Computed values

ilmenite-type MgSnO3 in R-3; BLYP+D3(BJ) (remark: doubtful: it includes the strain energy of another functional's geometry); formation energy from the elements: -2.29 eV per atom
TiRuO4 in Cmmm, (100) face, d_slab = 6.5 Å; DFT (PBEsol); surface energy γ: 0.97 J m⁻²
In2Ga2Se3Te in Pm, sheet, 2 layers; PBE+D3(BJ) (remark: doubtful); E_vac − E_VBM: 5.20 eV
HInO2 in Pmn21, (100) surface, 8.3 Å film; PW91 (remark: doubtful: it includes the strain energy of another functional's geometry); surface energy γ: 1.28 J m⁻²